DFT (PBEsol) gives Ag2CdGeTe2S2 (C2) a volume of 26.5 Å³ per atom.
r²SCAN+SOC predicts that Y substituting for Ca (Y_Ca) in CaAg2 (Imma) (1-in-8 replacement) has a density of states within about 0.4 eV of the Fermi level of 0.435 states/eV per atom.
hybrid DFT (HSE06) gives Sb substituting for Si (Sb_Si) in LiGaSi2O6 (C2/c) (1-in-8 replacement) a computed widest gap near the Fermi level of 2.253 eV, a computed gap between filled and empty levels of 1.800 eV, a net spin moment of the cell of 1 μB and a largest spin moment on one atom of 0.236 μB.
DFT-LDA predicts that a (010) slab of ordered Mg0.5Cd0.5S (Cm) (8.1 Å thin film) has an ionization energy of 6.24 eV.
hybrid DFT (HSE06) gives Cd substituting for Ga (site 2 of 2) in Ga4Al3Sb7 (R3) (1 in 8) a computed widest gap near the Fermi level of 1.127 eV and a computed gap between filled and empty levels of 0.000 eV.
hybrid DFT (HSE06) predicts that Cs4RhO4 (C2/m) has a formation energy of -1.13 eV per atom.
r²SCAN+rVV10 predicts that LaRh2B2N (I4/mmm) has a density of states within about 0.2 eV of the Fermi level of 0.161 states/eV per atom.
PET-OMAD-S (machine-learned potential) predicts that a (100) slab of RbSb (P2_12_12_1) (10.8 Å thin film) has a surface energy of 0.30 J/m².
hybrid DFT (HSE06) predicts that a (110) slab of Ru4IrNiAl4 (P4mm) (8.3 Å thin film) (remark: doubtful: it includes the strain energy of another functional's geometry) has a surface energy of 2.42 J/m².
DFT-LDA gives PuOsB4 (Cmmm) (remark: not the ground state) a density of states within about 0.4 eV of the Fermi level of 0.876 states/eV per atom, a spin polarisation near the Fermi level of 70.59 % and a largest spin moment on one atom of 4.014 μB.
HISS+SOC predicts that hexagonal InGaO3 (P63/mmc) has a computed band gap of 4.38 eV. Experimentally, InGaO3 (β-Ga2O3 type, C2/m) has a band gap of 3.3 eV (approximate).
r²SCAN+SOC gives Nb substituting for Ta (Nb_Ta) (site 2 of 2) in TaIr (Pmma) (with 16.7% niobium) a density of states within about 0.4 eV of the Fermi level of 0.750 states/eV per atom.
DFT (PBEsol) predicts that Co substituting for Au (Co_Au) (site 2 of 3) in La2Au4CuGa3 (P-4m2) (1-in-16 replacement) has a lattice constant a of 4.417 Å, a lattice constant c of 10.17 Å, a mean distance from the doped site to its 4 nearest neighbours of 2.410 Å and a change in volume per atom of -1.024 %.
DFT (PBEsol) predicts that CuBiSF2 (Cmcm) has a static dielectric constant of 35.0.
TM predicts that a (001) slab of Ti2IrGe2 (C2/m) (8.4 Å thin film) has a density of states within about 0.2 eV of the Fermi level of 0.614 states/eV per atom.
PET-OMat-S (machine-learned potential) gives a (100) slab of AgSn (I4/m) (10.6 Å thin film) a surface energy of 0.47 J/m².
hybrid DFT (HSE06) predicts that Ti2Al (I4/mmm) has a density of states within about 0.4 eV of the Fermi level of 0.462 states/eV per atom.
LC-ωPBE predicts that vanadium substituting for Ca in monoclinic CaGe2O5 (1-in-4 replacement) (remark: doubtful) has a computed widest gap near the Fermi level of 7.770 eV.
BEEF-vdW gives a (101) slab of Mo3Ge2Si4 (I4/mmm) (9.6 Å thin film) a work function of 4.86 eV.
DFT (PBEsol) predicts that As substituting for Ge (As_Ge) (next to 1 Ga and 2 Ge) in Ca3Ga2Ge4 (C2/m) (1-in-12 replacement) has a density of states within about 0.4 eV of the Fermi level of 0.276 states/eV per atom.
PET-OMat-S (machine-learned potential) gives a neutral Fe-on-Co antisite (Fe_Co) (next to 6 Co, 7 Fe and 1 Pt) in Fe5Co7Pt2 (C2/m) (28-atom supercell, referenced to the pure elements) a formation energy of 0.04 eV.
WC predicts that MgRuIrGe (F-43m) (remark: doubtful: it includes the strain energy of another functional's geometry) has a formation energy of -0.30 eV per atom.
hybrid DFT (HSE06) predicts that Ge substituting for Al (Ge_Al) (site 2 of 2) in ordered Sc0.4Ga0.2Al0.4N (R3m) (1-in-8 replacement) has a computed widest gap near the Fermi level of 2.171 eV and a computed gap between filled and empty levels of 0.000 eV.
DFT (r2SCAN) predicts that the (010) surface of MgZnTe2 (Pna21) (17.7 Å film) has an ionization energy of 5.78 eV.
vdW-DF3-opt1 predicts that the (111) surface of Se (Pm-3m) (12.9 Å film) (remark: doubtful) has a density of states within about 0.2 eV of the Fermi level of 0.442 states/eV per atom.
DFT (r2SCAN) predicts that LaCuIn3 (Fmm2) has a density of states within about 0.4 eV of the Fermi level of 0.334 states/eV per atom, a shear modulus (Hill average) of 31.13 GPa, a Young's modulus (Hill average) of 81.23 GPa, a Poisson's ratio (Hill average) of 0.305, a longitudinal speed of sound in a polycrystal of 3.821 km/s and a transverse speed of sound in a polycrystal of 2.026 km/s.
DFT (PBEsol) gives LaB2C (R-3m) a density of states within about 0.4 eV of the Fermi level of 0.303 states/eV per atom and a highest zone-centre vibration of the computed cell of 1358 cm⁻¹.
PET-OMat-S (machine-learned potential) predicts that the (311) surface of Mg2Si (Fm-3m) (17.2 Å film) has a surface energy of 1.12 J/m².
DFT (PBEsol) predicts that a (001) slab of scheelite-type LiBiF4 (5.6 Å thin film) has an ionization energy of 7.70 eV.
DFT (PBEsol) gives ScCuGa2 (Cmcm) a density of states within about 0.2 eV of the Fermi level of 0.427 states/eV per atom, a shear modulus (Hill average) of 60.36 GPa, a Young's modulus (Hill average) of 152.1 GPa, a Poisson's ratio (Hill average) of 0.260, a longitudinal speed of sound in a polycrystal of 5.310 km/s and a transverse speed of sound in a polycrystal of 3.023 km/s.
MACE-MPA-0 (machine-learned potential) predicts that SnSi2N4 (Pm) has a volume of 12.4 Å³ per atom.
hybrid DFT (HSE06) gives BaRa3F8 (Pm-3m) a volume of 21.4 Å³ per atom.